| Formula | Space group | System | Theory | Calculated smallest direct gap [eV] |
|---|---|---|---|---|
| Ga2ScN3 | P63mc | +0.8% uniaxial strain along [11-20] | optB86b-vdW | 2.029 |